Simulation summary

## the reaction Mo(PhMe)2* + O* → Mo(cyclo[C(CH2)CHCHCHCHCH])(PhMe)* + OH* on Mo(110) precovered with 9.1 O per nm², 1.75 nm² cell
r2SCAN+rVV10//rev-vdW-DF2 results
remark: the same calculation in rev-vdW-DF2 missed its lab check on clean surfaces' barriers; the barrier may be too high, as the path starts above the reactants' lowest state; it binds differently on the clean surface; the clean surface's cell may differ in width
energy of the transition state less that on the clean surface, both relative to the gas: 1.48 eV

## reaction chd* → cyclo[CH2CHCHCHCHCH]* + H* on Ru(0001) precovered with 2.5 acac per nm², 1.59 nm² cell, acac: acetylacetonate, chd: 1,3-cyclohexadiene
rev-vdW-DF2 results
remark: this method missed its lab check on clean surfaces' barriers; the clean surface's cell may differ in width
energy of the transition state less that on the clean surface, both relative to the gas: 1.10 eV

## the reaction (CH3)3CNH2* → CH3C(CH2)(CH3)NH2* + H* on Ir(111) precovered with 1.9 hfac per nm², 1.61 nm² cell, hfac: hexafluoroacetylacetonate
RPBE//rev-vdW-DF2 results
remark: the clean surface's cell may differ in width
energy of the transition state less that on the clean surface, both relative to the gas: 0.53 eV

## the reaction Ti(CH3CH(CH3)O)4* + H* → Ti(CH3CH(CH3)O)3* + CH3CH(CH3)OH* on Si-terminated C54-TiSi2(111) precovered with 13.2 H per nm², 1.82 nm² cell
rev-vdW-DF2 results
remark: this method missed its lab check on clean surfaces' barriers; the layer has a lower arrangement that the search missed; the surface itself rearranges; the layer rearranges into a higher form than its reference, and a lower one may exist; the search may have missed a lower arrangement of the layer; may include a further rebuilding of the surface; the clean surface's value is doubtful; the barrier may be too low, as DFT didn't follow the whole path; the clean surface's cell may differ in width; it binds differently on the clean surface
energy of the transition state less that on the clean surface, both relative to the gas: -0.10 eV

## SiH3N(CH3)2* → SiH2N(CH3)2* + H* on I-precovered, Si-terminated tetragonal MoSi2(112) (5.6 I/nm²), simulation cell of 1.24 nm² in the surface plane
rev-vdW-DF2 results
remark: this method missed its lab check on clean surfaces' barriers; the surface itself rearranges; the layer rearranges into a higher form than its reference, and a lower one may exist; the search may have missed a lower arrangement of the layer; it binds differently on the clean surface
energy of the transition state less that on the clean surface, both relative to the gas: 1.00 eV

## cleavage of SiH4* into SiH3* + H* on a NiSi2(111) slab terminated by Si and pre-covered by 5.2 CH2CHCH2 per nm², simulation cell of 1.15 nm² in the surface plane
rev-vdW-DF2 results
remark: this method missed its lab check on clean surfaces' barriers; the layer has a lower arrangement that the search missed; the surface itself rearranges; the search may have missed a lower arrangement of the layer; it binds differently on the clean surface
energy of the transition state less that on the clean surface, both relative to the gas: 0.56 eV

## the reaction SiH3CH3* → SiH2CH3* + H* on Co/Si-terminated CoSi(100) precovered with 1.9 (EtCp) per nm², 1.56 nm² cell
RPBE//rev-vdW-DF2 results
remark: the clean surface's cell may differ in width
energy of the transition state less that on the clean surface, both relative to the gas: 0.22 eV

## the reaction AlH(CH3)2* → Al(CH3)2* + H* on Al/Ir-terminated IrAl(110) precovered with 9.8 F per nm², 1.02 nm² cell
optB88-vdW//rev-vdW-DF2 results
remark: the same calculation in rev-vdW-DF2 missed its lab check on clean surfaces' barriers; the layer has a lower arrangement that the search missed; the saddle has no imaginary mode on a rigid slab; the surface itself rearranges; the layer rearranges into a higher form than its reference, and a lower one may exist; the search may have missed a lower arrangement of the layer; may include a further rebuilding of the surface; the clean surface was searched harder than the layer; the clean surface's value is doubtful; it binds differently on the clean surface
energy of the transition state less that on the clean surface, both relative to the gas: -1.14 eV

## MoBr4* + H* → MoBr3* + HBr* on Si-terminated Mo3Si(110) with a H precoverage of 14.8 per nm², simulation cell of 1.35 nm² in the surface plane
RPBE//rev-vdW-DF2 results
remark: the barrier may be too high, as the path starts above the reactants' lowest state; the layer rearranges into a higher form than its reference, and a lower one may exist; the clean surface's value is doubtful
energy of the transition state less that on the clean surface, both relative to the gas: 1.52 eV

## dissociation of adsorbed CH3CH(CH3)OH into adsorbed CH3CH(CH2)OH and H on the Rh(111) surface precovered with 1.9 MeCp ligands per nm², simulation cell of 1.57 nm² in the surface plane
r2SCAN+rVV10//rev-vdW-DF2 results
remark: the same calculation in rev-vdW-DF2 missed its lab check on clean surfaces' barriers; the slab's lower magnetic state isn't used; it binds differently on the clean surface; the clean surface's cell may differ in width
energy of the transition state less that on the clean surface, both relative to the gas: 0.21 eV

## the reaction SiH2I2* → SiH2I* + I* on Ru/Si-terminated CsCl-type RuSi(110) precovered with 12.3 O per nm², 0.97 nm² cell
optB88-vdW//rev-vdW-DF2 results
remark: the same calculation in rev-vdW-DF2 missed its lab check on clean surfaces' barriers; the layer has a lower arrangement that the search missed; the surface itself rearranges; counts from the reactant's rearranged layer; the search may have missed a lower arrangement of the layer; may include a further rebuilding of the surface; it binds differently on the clean surface; the clean surface's value is doubtful
energy of the transition state less that on the clean surface, both relative to the gas: 2.34 eV

## the reaction SiH3CH3* → CH3* + SiH3* on Si-terminated tetragonal WSi2(112) precovered with 16.9 F per nm², 1.24 nm² cell
rev-vdW-DF2 results
remark: this method missed its lab check on clean surfaces' barriers; the layer has a lower arrangement that the search missed; the barrier may be too high, as the path starts above the reactants' lowest state; the surface itself rearranges; counts from the reactant's rearranged layer; the top may be too high, as its layer is in a higher form than the reactant's; may include a further rebuilding of the surface; only an estimate, as no saddle converged; it binds differently on the clean surface
energy of the transition state less that on the clean surface, both relative to the gas: 4.55 eV

## reaction AlH(CH3)2* → Al(CH3)2* + H* on Al-terminated RuAl(100) precovered with 2.5 Me-amd per nm², 1.61 nm² cell, Me-amd: N,N'-dimethylacetamidinate
optB88-vdW//rev-vdW-DF2 results
remark: the same calculation in rev-vdW-DF2 missed its lab check on clean surfaces' barriers; the clean surface's cell may differ in width
energy of the transition state less that on the clean surface, both relative to the gas: 0.07 eV

## reaction Cu(P(CH3)3)(Cp)* → Cu(P(CH3)3)* + (Cp)* on Al-terminated θ-CuAl2(001) precovered with 6.0 C2H5 per nm², simulation cell of 1.83 nm² in the surface plane
rev-vdW-DF2 results
remark: this method missed its lab check on clean surfaces' barriers; the saddle has no imaginary mode on a rigid slab; the surface itself rearranges; the layer rearranges into a higher form than its reference, and a lower one may exist; the search may have missed a lower arrangement of the layer; getting through the layer probably has a higher barrier; it binds differently on the clean surface
energy of the transition state less that on the clean surface, both relative to the gas: 3.25 eV